Simulation summary

According to PBE+D3(BJ), Mo2ReS6 (P3m1) has a calculated electronic band gap of 0.0 eV.